TiN (Fm-3m, No. 225), under a constant hydrostatic pressure of 8 GPa, in tension along [111], other stresses relaxed, stress and strain counted from the hydrostatic state
functional: r²SCAN
remark: past the first instability in r2SCAN
minimum phonon frequency over q-points commensurate with a small supercell at a tensile strain of 20% (excluding acoustic modes at Γ, imaginary given as negative): -2.42 THz
minimum phonon frequency over q-points commensurate with a small supercell at a tensile strain of 22.5% (excluding acoustic modes at Γ, imaginary given as negative): -3.47 THz
minimum phonon frequency over q-points commensurate with a small supercell at a tensile strain of 25% (excluding acoustic modes at Γ, imaginary given as negative): -5.67 THz
minimum phonon frequency over q-points commensurate with a small supercell at a tensile strain of 37.5% (excluding acoustic modes at Γ, imaginary given as negative): -13.29 THz

periclase (MgO), P in an interstitial position (P_i)
functional: r²SCAN
remark: the spin is unsure; a lower state may be missing; the guest may have taken a host atom's site
unpaired electron count at charge -3: 0.0